{"compound": "BP (F-43m) with O on 3.12% of the P sites (1.3×10²¹ cm⁻³)", "system": "periodic array of neutral dopants, at the undoped r2SCAN lattice, site symmetry 3m, no spin-orbit coupling", "method": "r²SCAN", "remark": "not checked against measurements", "O-projected weight of the conduction-band edge [%]": 1.7, "conduction band edge spin splitting (minority minus majority) [eV]": -0.124}